Crystal	Case	Functional	Remark	Energy of reaction for passivation, atoms referenced to H₂ molecules, Fermi energy at midgap of a-InGaZnO₄ (negative = exothermic) [eV]
Al on Ga's site with added H near the interface of amorphous SiO2 on amorphous InGaZnO4	2.6 Å into the amorphous InGaZnO4 from interface 1	HISS	one site in one model; not checked against measurements	-2.13